a Si dangling bond (backed by three C) near the interface of SiO2 on the polar faces of 4H-SiC, 0.8 Å into the 4H-SiC from interface 1, the Si face, (0001), of 4H-SiC against SiO2, total charge 0, reaction: Si• + NH3 → Si-NH2 + H
functional: HSE06
remark: one path at one site in one model; an end point may not be fully relaxed; the path dips below its start; not checked against measurements
E_FS − E_IS: 1.81 eV

a single Ti adatom on Co(0001)
functional: RPBE
remark: the same calculation in r2SCAN+rVV10 missed its lab check on metal adatoms
E_ad, free-atom reference (negative for exothermic adsorption): -4.792 eV

Cu-terminated θ-CuAl2(001) with a flat, clean surface, minimal surface repeat unit
functional: r²SCAN
remark: not checked against measurements
fraction of electrons reflected into a different band: 0.11

CF3 adsorbed on bare Rh(111), coverage 1.01 per nm², intact
functional: rev-vdW-DF2
remark: the same calculation in r2SCAN+rVV10 missed its lab check
E_slab+ads − E_slab − E_ads,free: -2.29 eV